Formula; System; Theory; Remark; Largest eigenvalue of the on-site force-constant matrix (all other atoms held fixed) [eV/Å²]; on-site IFC (intermediate axis, other atoms fixed) [eV/Å²]; Smallest eigenvalue of the on-site force-constant matrix with all other atoms held fixed [eV/Å²]
ZB GaAs; nearest-neighbor Ga_As–Si_As pair, charge -1, Cs symmetry, atom: the defect's Si, with 4 Ga as neighbours; DFT (r2SCAN); "the structure may be metastable in r2SCAN; a nearby empty level may soften the modes too much"; 12.8; 11.8; 8.87
zircon-type HfSiO₄; nearest-neighbor B_Si–P_Si pair, charge 0, Cs symmetry, atom: the defect's B, with 4 O as neighbours; DFT (r2SCAN); -; 25.5; 20.7; 20.6